When Ge3Si3N8 (Pm) (+1% biaxial strain in the (010) plane) is calculated with GGA-PBEsol, the average volume per atom is 11.6 Å^3/atom.

When tetragonal MnCoPd3Cu3 (P-4m2) is calculated with GGA-PBEsol, the average volume per atom is 12.9 Å^3/atom.